Compound	Symmetry	Case	Functional	Conduction-band effective mass [mₑ]
ordered Cd0.75Zn0.25Se0.75Te0.25	Cm, no. 8	-	r2SCAN meta-GGA	0.10
Sb3AsSe6	P2_1/m, no. 11	2D sheet, 2 monolayers	HISS	0.22
ScBi4SbTe9	Cm	-	DFT-LDA	0.22
Cs2TlCl5	I4mm, no. 107	-	DFT-LDA	0.73